Simulation summary

According to transition-state theory on rev-vdW-DF2//r2SCAN+rVV10, the reaction Hf(NMe2)4 → Hf(NMe2)3* + NMe2* (Hf(NMe2)4 = tetrakis(dimethylamido)hafnium) at a full inhibitor layer of methoxytrimethylsilane (bound by SiMe3(OMe) → SiC4H11O* + ½ H2; 2.5 per nm²), less one molecule per cell, on bare Ru(0001) (1.57 nm² cell, gas at 10 Pa) (remark: not checked against measurements; from a constrained structure, not a true saddle; with estimated vibrations) has a common logarithm of the forward reaction rate coefficient (per second, from the adsorbed state) at 250 °C of 9.4.
According to transition-state theory on optB88-vdW//r2SCAN+rVV10, the reaction RuCpEt(CO)2 → Ru(C5H5)Et(CO)* + CO (RuCpEt(CO)2 = dicarbonyl(cyclopentadienyl)(ethyl)ruthenium) at a full inhibitor layer of (dimethylamino)trimethylsilane (bound by SiMe3(NMe2) + H* → SiC3H9* + C2H7N; 2.8 per nm²), less one molecule per cell, on OH-terminated amorphous SiO$_2$ (4.1 OH nm⁻²) (1.45 nm² surface unit cell, gas-phase pressure of 10 Pa) (remark: not checked against measurements; one patch of a glass that a learned potential made; the slab has a lower form; with estimated vibrations) has a common logarithm of the forward reaction rate coefficient (per second, from the adsorbed state) at 250 °C of -8.6.
According to transition-state theory on HSE06-D3(BJ)//r2SCAN+rVV10, the reaction O-H* + HfCp2Me2 → O-Hf(C5H5)Me2* + CpH (HfCp2Me2 = bis(cyclopentadienyl)dimethylhafnium) at a full inhibitor layer of trimethoxy(propyl)silane (bound by Si(nPr)(OMe)3 + H* → SiC5H13O2* + CH4O; 2.5 per nm²) on OH-terminated amorphous HfO$_2$ (6.7 OH nm⁻²) (1.19 nm² surface unit cell, gas-phase pressure of 10 Pa) (remark: not checked against measurements; from a constrained structure, not a true saddle; one patch of a glass that a learned potential made; other bonds change too; with estimated vibrations) has a common logarithm of the forward reaction rate coefficient (per second, from the adsorbed state) at 250 °C of -26.4.
According to transition-state theory on ωB97M-V//r2SCAN+rVV10, the reaction N-H* + HfCp2Cl2 → N-Hf(C5H5)2Cl* + HCl (HfCp2Cl2 = dichlorobis(cyclopentadienyl)hafnium) at a full inhibitor layer of acetic acid (bound by AcOH + NH2* → C2H3O2* + NH3; 4.3 per nm²) on amorphous Si3N4 with 4.3 NH2 and 4.3 NH per nm² (1.16 nm² cell, gas at 10 Pa) (remark: not checked against measurements; a higher saddle may lie on the way; a spectator ligand has slipped on or left its metal; its edge-sharing tetrahedra may be unusually reactive; one patch of a glass that a learned potential made; the slab has a lower form; with estimated vibrations) has a common logarithm of the forward reaction rate coefficient (per second, from the adsorbed state) at 250 °C of -25.3.
According to transition-state theory on optB88-vdW//r2SCAN+rVV10, the reaction [C2H2N3]* + Mo(CO)6 → [C2H2N3]Mo(CO)5* + CO at a full inhibitor layer of 1,2,4-triazole (bound by triazole + OH* → C2H2N3* + H2O; 2.7 per nm²), less one molecule per cell, on amorphous Al2O3 with 7.2 OH per nm² (1.11 nm² cell, gas at 10 Pa) (remark: not checked against measurements; an unconfirmed saddle; one patch of a glass that a learned potential made; the slab has a lower form; with estimated vibrations) has a common logarithm of the forward reaction rate coefficient (per second, from the adsorbed state) at 250 °C of -0.6.
At the transition-state theory on rev-vdW-DF2//r2SCAN+rVV10 level, the reaction [CHO2]* + Hf(NMe2)4 → NMe2* + [CHO2]Hf(NMe2)3* (Hf(NMe2)4 = tetrakis(dimethylamido)hafnium) at a full inhibitor layer of HCOOH (bound by HCOOH → CHO2* + ½ H2; 7.4 per nm²), less one molecule per cell, on clean W(110) (1.48 nm² surface unit cell, gas-phase pressure of 10 Pa) (remark: not checked against measurements; an unconfirmed saddle; with estimated vibrations) shows a common logarithm of the forward reaction rate coefficient (per second, from the adsorbed state) at 250 °C of -9.8.